formula  case  theory  remark  lg of the substrate-to-substrate uptake rate ratio, W(110) divided by SiO2, T = 150 °C  lg of the substrate-to-substrate uptake rate ratio, W(110) divided by SiO2, T = 250 °C
bare W(110) vs. a-SiO2 (4.1 OH/nm²)  initial uptake of AlCl3 after the inhibitor (dimethylamino)trimethylsilane (100 Pa; a full layer wherever it stays), partial pressure of the precursor: 10 Pa  transition-state theory on rev-vdW-DF2//r2SCAN+rVV10 (no better than guessing on published processes)  this method missed its lab check on sticking probabilities; first steps on ideal surfaces, not a film's selectivity; one patch of a glass that a learned potential made; the reference surface relaxed to a lower form; the slab has a lower form; this approach missed its lab check on selectivity; uptake on SiO2 may be too high; uptake on W(110) is rough  11.1  9.9